Q: What does r2SCAN+rVV10 give for initially bare tetragonal SrTiO3(001), TiO2-ended, after replacing 14.9 O per nm² by S (1.21 nm² cell) (remark: a rebuilt layer, which a real surface needn't reach; from a provisional projection)?
A: The mean ICOHP of S–Sr pairs for added S bonded to 2 Sr and 1 Ti is -1.04 eV, the mean ICOBI bond order per S–Sr bond for added S bonded to 2 Sr and 1 Ti is 0.17, the mean ICOHP(S–Ti) for added S with 2 Sr and 1 Ti neighbours is -4.99 eV and the mean S–Ti ICOBI bond order of added S atoms bonded to 2 Sr and 1 Ti is 1.24.